DFT results

Within PBEsol, FeCoNi₃ (space group Cm) is found to have a volume of 10.6 Å³ per atom. Within EAM (force field), Ta₅W₆Mo (space group Immm) is found to have a volume of 16.6 Å³ per atom.